clean monoclinic ZrO<sub>2</sub>(-111) surface, surface Zr atom (bonded to 6 O, and to N of the adsorbate; 1.4 Å below the adsorbate-free surface's top heavy atom; one of 2 alike) beside intact adsorbed benzotriazole, adsorption density 0.75 nm⁻²; PBEsol ΔSCF on r2SCAN+rVV10 geometries (remark: its lab check passed, but had no case like this; less sure for a transition metal in a compound); zirconium 3d5/2 core-electron binding energy shift (ΔCEBE) from the same level in the substrate: 0.05 eV